First-principles data

Task: estimate the r²SCAN+rVV10//rev-vdW-DF2 result for the ligand-dissociation step Ru(CH3C(CH)C(CH2)CH3)* ⟶ Ru* + CH3C(CH)C(CH2)CH3* at the Ru(10-15) surface (remark: this method puts whole depositions too far uphill).
Answer: reaction energy relative to isolated adsorbed species, without coadsorbate interactions 0.07 eV

Task: estimate the optB88-vdW//rev-vdW-DF2 result for the surface reaction RhCl(PF3)_ads → RhCl_ads + PF3_ads on Rh(111) with a Cl precoverage of 6.0 × 10¹⁴ atoms/cm² (cell cross-section 1.01 nm^2) (remark: this method puts whole depositions too far uphill; the layer rearranges into a higher form than its reference, and a lower one may exist; an adsorbed state may be short-lived).
Answer: reaction energy relative to isolated adsorbed species, without coadsorbate interactions -0.25 eV